Formula & Space group & System & Functional & Remark & Result & observed \\
\hline
tetragonal CrB & I41/amd & (101) surface, ending in Cr over B and Cr & DFT (r2SCAN) & - & local moment on the chromium atoms nearest the surface 2.50 μB & - \\
ZrWMo & Imma & (110) surface, ending in half a plane of WMo over Zr & DFT (r2SCAN) & - & surface energy 3.04 J/m2 & - \\
zinc diarsenide (ZnAs$_{2}$) & No. 96 & - & DFT (r2SCAN) & - & heat of formation -0.22 eV atom⁻¹ & ZnAs2 (P21/c): formation enthalpy = -41.8 kJ/mol (single crystal, 298.15 K) \\
B$_{2}$MnO$_{6}$Sn & No. 148 & (01-12) face, outermost layer half a layer of B$_{2}$O$_{2}$, subsurface 2 O, from the bulk band edges & hybrid DFT (HSE06) & - & EA 3.67 eV & - \\
IrSSn & No. 14 & (010) face, outermost layer Sn, subsurface S, from the bulk band edges & hybrid DFT (HSE06) & - & EA 4.38 eV & - \\
rock-salt sodium hydride & - & $\mathrm{Vac_{H}}$ migration, +1 charge state & RPA+ on HSE06's orbitals & - & E$_{mig}$ for a single NN jump of 3.39 Å 0.50 eV & - \\
triclinic Ba₂Zn₂B₆O₁₃ & P1̄, #2 & single B ↔ Zn site swap, charge: 0 & DFT (r2SCAN) & ends as another defect, in which an exchanged atom lies far from the site that it was given & E$_{f}$ (close antisite pair) 1.54 eV & - \\
Al$_{3}$Co$_{2}$Mn & No. 123 & (100) face, outermost layer half a layer of MnCo$_{2}$, subsurface 3 Al & DFT (r2SCAN) & - & workfunction 3.96 eV & - \\
ClSeSrTl & No. 160 & - & r2SCAN+rVV10 & - & minimum Sr–Cl interatomic distance 2.94 Å; minimum Sr–Se interatomic distance 3.05 Å; minimum Tl–Se interatomic distance 3.10 Å & - \\
GaAl2As3 & Cc & Cr on Ga's site, in the growth that favours it most & r2SCAN with HSE06 band edges & - & energy of formation for net charge +1 with the electron chemical potential at the VBM 1.10 eV; energy of formation for net charge 0 with the electron chemical potential at the VBM 1.47 eV; energy of formation for net charge -1 with the electron chemical potential at the VBM 2.62 eV; energy of formation for net charge -2 with the electron chemical potential at the VBM 4.51 eV & - \\
MgTe0.75Se0.25 & P63mc & random alloy & hybrid DFT (HSE06) & - & calculated band gap E$_{g}$ 3.16 eV & - \\
Ag2CdO4 & I41/a & Ag vacancy, in equilibrium with the phases into which the crystal would decompose & r2SCAN with HSE06 band edges & - & formation energy for E$_{F}$ in the middle of the band gap 2.44 eV & - \\
1T-chromium ditelluride & - & - & r2SCAN+rVV10 & - & mean atomic volume 26.0 A^3/atom & - \\
L10 IrNb & - & (100) face, outermost layer half a layer of Ir, subsurface Nb & DFT (r2SCAN) & - & surface energy 2.80 J/m2 & - \\
ScSe$_{8}$Zr$_{4}$ & No. 166 & - & DFT (r2SCAN) & - & calculated band gap E$_{g}$ 0.00 eV & - \\
Ca$_{4}$Mn$_{2}$O$_{7}$ & No. 64 & (100) face, outermost layer 2 O, subsurface 2 Ca & r2SCAN+U & - & mean of the two principal surface stresses (tension positive) 2.1 N/m & - \\
Ni2FeO2(BO3) & Pbam & (111) surface, ending in FeO (out of FeO2B) over O, OB (out of FeO2B) and Ni2O4, from the bulk band edges & hybrid DFT (HSE06) & - & ionization potential 6.28 eV & - \\
Al$_{2}$Fe & No. 70 & (111) face, outermost layer Al, subsurface Al and Fe, from the bulk band edges & DFT (r2SCAN) & - & EA 3.91 eV & - \\
LaV3O9 & P21/m & (010) surface, ending in O over V, from the bulk band edges & hybrid DFT (HSE06) & - & ionization potential 8.80 eV & - \\
zinc-blende ZnSe & F-43m & Cl on Se's site next to interstitial H & hybrid DFT (HSE06) & Cl_Se–H_i(+2) is lower with its parts further apart & E$_{bind}$ for ($\mathrm{Cl_{Se}}$–$\mathrm{H_{i}}$)$^{••}$ from $\mathrm{Cl_{Se}}^{•}$ + $\mathrm{H_{i}}^{•}$ (isolated defects minus complex) -0.45 eV & - \\
tilasite (AsCaFMgO$_{4}$) & - & fluorine-site sulfur ($\mathrm{S_{F}}$), under the most favorable growth conditions for the defect & r2SCAN with HSE06 band edges & further charges may be stable & energy of formation for net charge +3 with the electron chemical potential at the VBM -3.34 eV; energy of formation for net charge +2 with the electron chemical potential at the VBM -0.68 eV; energy of formation for net charge +1 with the electron chemical potential at the VBM 1.22 eV; energy of formation for net charge 0 with the electron chemical potential at the VBM 4.17 eV; energy of formation for net charge -1 with the electron chemical potential at the VBM 8.14 eV & - \\
hexagonal UHCl₂ & P6₃/mmc, #194 & - & r2SCAN+rVV10 & - & calculated band gap E$_{g}$ 1.24 eV & - \\
Hf5CN4 & R-3m & (0001) surface, ending in half a plane of Hf over N, Hf, N and Hf & DFT (r2SCAN) & - & outward relaxation of surface Hf atoms relative to the slab center -0.18 Å & - \\
AcBi$_{3}$S$_{6}$ & No. 11 & sulfur vacancy defect ($\mathrm{Vac_{S}}$), 2e position (0.1, 0.25, 0.93), grown under conditions most conducive to this defect & r2SCAN+rVV10 with HSE06 band edges & further charges may be stable & formation energy for E$_{F}$ in the middle of the band gap 1.02 eV & - \\
BiO$_{6}$SbSn & No. 163 & antimony-site tungsten ($\mathrm{W_{Sb}}$) & r2SCAN with HSE06 band edges & further charges may be stable & number of unpaired electrons per defect of charge +1 0.00; number of unpaired electrons per defect of charge 0 1 & - \\
Ta$_{0.25}$Cr$_{0.75}$ & No. 229 & randomly substituted solid solution & DFT (r2SCAN) & - & mean abs. μ$_{spin}$ in Cr spheres 2.34 μB; mean abs. μ$_{spin}$ in Ta spheres 0.34 μB & - \\
B$_{2}$Ir$_{5}$Mg$_{2}$Ni & No. 127 & (100) face, outermost layer B, subsurface Ir and, on the other side, outermost layer Mg, subsurface Ir & DFT (r2SCAN) & - & γ$_{avg}$ 2.38 J/m2; mean direction-averaged surface stress (tensile positive) 1.1 N/m & - \\
Cu$_{2}$GeMgSe$_{4}$ & No. 121 & interstitial copper ($\mathrm{Cu_{i}}$) diffusion, ion charge: 1, path: the easiest & r2SCAN on a learned potential's paths & - & E$_{mig}$ 0.31 eV & - \\
MgAl2S4 & Pnma & Fe on Mg's site & r2SCAN with HSE06 band edges & further charges may be stable & PL band width W(300 K) for electron capture by the +1 state 0.36 eV & - \\
baddeleyite-type hafnium oxide & - & scandium–zirconium defect pair ($\mathrm{Sc_{Hf}}$–$\mathrm{Zr_{Hf}}$) & DFT (r2SCAN) & - & E$_{bind}$ for ($\mathrm{Sc_{Hf}}$–$\mathrm{Zr_{Hf}}$)′ from $\mathrm{Sc_{Hf}}$′ + $\mathrm{Zr_{Hf}}^{×}$ (isolated defects minus complex) 0.02 eV & - \\
N$_{2}$Ti$_{4}$Zn & No. 63 & (010) face, outermost layer half a layer of Ti, subsurface Ti & DFT (r2SCAN) & - & mean of the two principal surface stresses (tension positive) 0.4 N/m & - \\
Bi$_{4}$Sb$_{4}$Te$_{9}$ & No. 166 & randomly substituted solid solution & r2SCAN+rVV10 & - & heat of formation -0.18 eV atom⁻¹ & - \\